Computed values

| Compound | Symmetry | System | Method | Remark | Result |
|---|---|---|---|---|---|
| excess Co atom in non-crystalline Ga2O3 | - | in charge state +2, E_F = (E_VBM + E_CBM)/2, averaged over the most favourable site per cell | HSE06 on r2SCAN geometries | not checked against measurements; a learned potential made the glass; this method may prefer other sites | solution energy relative to a free Co atom -5.89 eV |
| BSG (Si30B8O72, B:Si = 4:15) | - | one He atom, most favorable site in one cell, center to nearest glass atom 3.21 Å before insertion, shortest contact after insertion 3.21 Å for He–O | r2SCAN on r2SCAN+rVV10 geometries | not checked against measurements; the glass is a bond-switching model | incorporation energy E_inc (free-gas reference, negative means bound) -0.01 eV |
| tetragonal TiAl3 | I4/mmm | I bound to the Ti vacancy, I coordination: 3 Ti + 9 Al, one Al shifted from Al site to Ti site, includes vacancy creation, I source: HI (H2 evolved), reference for removed Ti: pure element | r2SCAN+rVV10 on rescaled r2SCAN geometries | not checked against measurements | E_sol (no ZPE) 4.53 eV; solution energy including r2SCAN zero-point energy 4.55 eV |
| cubic AuAl2 | Fm-3m | bromine interstitial defect (Br_i), most stable site, Br next to 4 Al and 1 Au, host Au displaced off the lattice sites, Br taken from HBr with release of H2 | DFT-r2SCAN | not checked against measurements; the lowest interstitial has a host atom off its site, which may take a high barrier to reach; in the undisturbed crystal it would dissolve less, bind to vacancies much more strongly and perhaps move faster | E_sol (no ZPE) 3.50 eV; zero-point-corrected energy of solution ΔE_sol 3.50 eV |
| an extra In atom in hydrogenated amorphous silicon carbonitride (SiCN:H) with 21% H | - | charge +1, Fermi level at mid-gap, mean over cells' lowest sites | DD-PBE0 on r2SCAN geometries | not checked against measurements; the glass is a bond-switching model; the guest binds to a flaw of the glass in some cells; the glass settled further in some cells | solution energy relative to a free In atom -1.12 eV |
| cubic NiSi2 | Fm-3m | lithium at the nickel position (LiNi) | DFT-r2SCAN | not checked against measurements | Li impurity formation energy, referenced to bulk Li and bulk Ni 2.78 eV |
| tetragonal RuO2 | P4_2/mnm | S bound to the O vacancy, 3 Ru and 1 O around the S atom, energy to form the vacancy counted, S2 gas as the S source, removed O placed in a pure O reservoir | DFT-r2SCAN | not checked against measurements; run without spin, though r2SCAN would give the crystal moments | E_sol (no ZPE) 2.34 eV; zero-point-corrected energy of solution ΔE_sol 2.40 eV |
| trigonal Ta2C | P-3m1 | titanium at the tantalum position (TiTa) | RPBE on r2SCAN geometries | not checked against measurements | Ti impurity formation energy, referenced to bulk Ti and bulk Ta -0.12 eV |
| excess Ir atom in non-crystalline Si2N2O | - | q = 0, average of the lowest-energy sites of the cells | HSE06 on r2SCAN geometries | not checked against measurements; a learned potential made the glass; the guest binds to a flaw of the glass in some cells | solution energy relative to a free Ir atom -4.21 eV |
| cubic RhAl | Pm-3m | iron at the aluminum position (FeAl), Δμ_i ≤ 0 and vacancy E_f ≥ 0 as the only bounds on the rich limits, no limits from other compounds | optB86b-vdW on r2SCAN geometries | not checked against measurements | defect formation energy of dissolved Fe, Rh-rich chemical potentials, bulk Fe reference -0.11 eV; defect formation energy of dissolved Fe, Al-rich chemical potentials, bulk Fe reference 1.62 eV |
| hexagonal NbN | P-6m2 | osmium at the niobium position (OsNb), Δμ_i ≤ 0 and vacancy E_f ≥ 0 as the only bounds on the rich limits, no limits from other compounds | optB86b-vdW on r2SCAN geometries | not checked against measurements | defect formation energy of dissolved Os, Nb-rich chemical potentials, bulk Os reference 4.52 eV; defect formation energy of dissolved Os, N-rich chemical potentials, bulk Os reference 1.85 eV |
| TiC | Fm-3m | interstitial Nb | PBEsol on r2SCAN geometries | not checked against measurements; it pushes an atom of Ti off its site | heat of solution of Nb from bulk niobium 8.09 eV |